Calculated properties

Formula & Case & Method & Remark & Result \\
\hline
layer of CH$_3$O adsorbed on the silicon-terminated (10-11) face of hexagonal-phase MoSi$_2$ & surface cell area 1.07 nm² & optB88-vdW//rev-vdW-DF2 & not checked against measurements; the surface itself rearranges; may be far too high, as forms that rebuild the surface were set aside & integral formation energy per adsorbate at 11.2 nm⁻² coverage, vs. CH$_4$(g), H$_2$O(g) and H$_2$(g) 0.20 eV; integral formation energy per adsorbate at 12.2 nm⁻² coverage, vs. CH$_4$(g), H$_2$O(g) and H$_2$(g) 0.31 eV; integral formation energy per adsorbate at 14.1 nm⁻² coverage, vs. CH$_4$(g), H$_2$O(g) and H$_2$(g) 0.55 eV \\
Si-terminated (021) surface of C49-TiSi$_2$ (indexed with a < c < b) with a layer of adsorbed F atoms & surface cell area 1.36 nm² & rev-vdW-DF2 & not checked against measurements; the surface itself rearranges; lies above a mixture of thinner and denser layers in rev-vdW-DF2 & ΔE$_f$ per adsorbate at 7.4 nm^-2 vs. F$_2$(g), mean -3.97 eV \\
an adlayer of CH3C on Ru(10-15) & 1.35 nm² cell & optB88-vdW//rev-vdW-DF2 & a forced packing, past saturation & average formation energy per adsorbate at a coverage of 12.6 nm⁻², relative to gas-phase CH$_4$ and H$_2$ 2.09 eV \\
an adlayer of CH3O on Mo(111) & 1.2 nm² cell & optB88-vdW//rev-vdW-DF2 & - & integral formation energy per adsorbate at 0.8 nm⁻² coverage, vs. CH$_4$(g), H$_2$O(g) and H$_2$(g) -0.39 eV; integral formation energy per adsorbate at 3.3 nm⁻² coverage, vs. CH$_4$(g), H$_2$O(g) and H$_2$(g) -0.45 eV; integral formation energy per adsorbate at 5.8 nm⁻² coverage, vs. CH$_4$(g), H$_2$O(g) and H$_2$(g) -0.49 eV; integral formation energy per adsorbate at 6.7 nm⁻² coverage, vs. CH$_4$(g), H$_2$O(g) and H$_2$(g) -0.48 eV; integral formation energy per adsorbate at 8.3 nm⁻² coverage, vs. CH$_4$(g), H$_2$O(g) and H$_2$(g) -0.41 eV; integral formation energy per adsorbate at 10.0 nm⁻² coverage, vs. CH$_4$(g), H$_2$O(g) and H$_2$(g) -0.18 eV \\